crystal, system, method, remark, minimum bond distance r_min(Co–Co) [Å], d_max(Co–Co) [Å], Co(surface)-O(adsorbate) bond distance [Å]
clean Co(0001), "surface Co atom (bonded to 9 Co, and to O of the adsorbate; 0.1 Å above the adsorbate-free surface's top heavy atom; one of 4 alike) beside the adsorbed product of the step O2 → O* + O* (O2 dissociates at its O-O bond), adsorbed at a surface density of 1.19 × 10¹⁴ per cm²", r²SCAN+rVV10, the product may have lower forms, 2.39, 2.64, 1.83